Simulation summary

With rev-vdW-DF2, we obtain for cyclo[C(C(C)(CH2))CHCHC(CH2)CHCH] adsorbate on the (0001) surface of ruthenium a shortest interfacial C–Ru bond, adsorbate C to surface Ru of 1.97 Å and a d_max(C-C) within the adsorbate of 1.48 Å.